First-principles data

## RhBO₃ [R3̄c, no. 167]
DFT (PBEsol) results
ΔHf: -1.64 eV/atom

## magnesium thallium hafnium telluride MgTl₂HfTe₄ [P4₂/mcm, no. 132]
TM results
ΔHf: -0.49 eV/atom

## RuCo₃CuAl₃ intermetallic [P4mm, no. 99]
MACE-MPA-0 (machine-learned potential) results
ΔHf: -0.28 eV/atom

## Zr3VO [Cmcm], spins ferromagnetic
DFT (r2SCAN) results
ΔHf: -1.17 eV/atom

## La₂S₂HF [P6̄m2, no. 187]
rSCAN results
ΔHf: -2.66 eV/atom

## RuRhCo₂Al₄ intermetallic [I4/mmm, no. 139]
DFT (PBEsol) results
ΔHf: -0.75 eV/atom

## La4As2SbBi [P2/m]
DFT (r2SCAN) results
ΔHf: -1.62 eV/atom

## tin zinc selenide SnZnSe₂ [P3m1, no. 156]
PBEsol+D3(BJ) results
ΔHf: -0.34 eV/atom

## Ga₅Sn₂ intermetallic [C2/m, no. 12]
DFT (PBEsol) results
ΔHf: 0.03 eV/atom

## silver bismuth aluminum selenide Ag₂BiAlSe₄ [C2/m, no. 12]
DFT (r2SCAN) results
ΔHf: -0.43 eV/atom

## Hg2InGa4 [C2/m]
PET-MAD-S 1.6 (machine-learned potential) results
ΔHf: 0.10 eV/atom

## Pb3GeO [Pm-3m]
SCAN+rVV10 results
ΔHf: -0.18 eV/atom